Compound  Symmetry  Functional  Remark  Formation energy [eV per atom]
TaW2MoAs4  Pmm2  DFT-HSE06  doubtful: it includes the strain energy of another functional's geometry  -0.20
Au2 Cu2 O4 Pb1 Sn1  C2  DFT-PBEsol  -  -0.61
Cs1 In1 Se1  C2/m  PET-OMat-S (machine-learned potential)  doubtful: it relaxed to a cell whose proportions differ from the given one's by over 8%  -0.76
Be1 Cd1 S1 Se1  Cm  DFT-PBEsol  -  -0.66
Ag1 Zn2 Zr1  P4/mmm  DFT-PBEsol  -  -0.19
As1 Ba1 Ca1 Cu2 P1  C2/m  DFT-r2SCAN  -  -0.93
Mg1 Ti1 Zn6  P4/mmm  DFT-HSE06  doubtful: it includes the strain energy of another functional's geometry  -0.07
lutetium pyrosilicate  P2$_{1}$/c  DFT-r2SCAN  -  -3.49